## a shorted capacitor of polar (Pca21) ZrO2 (001) between Co-ended CoSi2(001) electrodes, 8 cation planes thick, fluorite-type CoSi2 strained to fit the film, abrupt single-domain model, polarization counted from cubic fluorite, polarized from bottom to top, with one O moved from the film's outermost layer into the electrode at the bottom interface, one per 53 Å², neutral cell
r2SCAN+rVV10 results
remark: this method missed its lab check
ΔE for O transfer (film → electrode): 2.55 eV

## short-circuited Hf(0001)/Hf0.5Zr0.5O2(001)/Hf(0001) capacitor with a polar Pca2_1 film, 8 cation planes thick, ordered alloy, hcp Hf strained to fit the film, abrupt single-domain model, polarization counted from cubic fluorite, polarized from bottom to top, with one O moved from the film's outermost layer into the electrode at the bottom interface, one per 79 Å², neutral cell
RPBE on r2SCAN+rVV10 geometries results
remark: the same calculation in r2SCAN+rVV10 missed its lab check; the electrode is strained by up to 5.1%
ΔE for O transfer (film → electrode): 0.35 eV

## short-circuited CoSi2/o-HfO2/CoSi2 heterostructure (polar Pca2_1 phase, Co-terminated electrodes, all layers (001)-oriented), 8 cation planes thick, fluorite-type CoSi2 strained to fit the film, abrupt single-domain model, polarization counted from cubic fluorite, polarized from bottom to top, with one O moved from the film's outermost layer into the electrode at the top interface, one per 52 Å², neutral cell
RPBE on r2SCAN+rVV10 geometries results
remark: the same calculation in r2SCAN+rVV10 missed its lab check; the electrode is strained by up to 5.6%
ΔE for O transfer (film → electrode): 3.14 eV